Calculations on the S primary knock-on atom (PKA) in WS2 (2H polytype, bonded to 3 W, 150-atom cell at 0 K, r2SCAN+rVV10 lattice, recoil about 3° off [0001] and 47° from a bonded neighbour, impact parameter 0.2 Å to the S atom 3.1 Å ahead, single trajectory at 35.7 eV recoil energy) with r2SCAN molecular dynamics yield a number of surviving S vacancies of 1, a number of surviving W vacancies of 0.00, a total number of atoms left in interstitial, off-lattice or antisite positions of 1, a number of atoms relocated to another lattice site of their own species of 0.00 and a final PKA displacement of 0.2 Å.